Computed values

[r2SCAN ΔSCF on r2SCAN+rVV10 geometries] bare Rh(111), C atom (in CO; bonded to O, and to 3 Rh of the surface; one of 2 alike) of reacted Mo(CO)6 (split into C4MoO4 (on Rh) and 2 × CO (on Rh)), coverage 1.01 per nm² (remark: its lab check passed, but had no case like this; other products may be lower): core-level C 1s binding energy (from the Fermi level, calibrated to one measured line) = 285.22 eV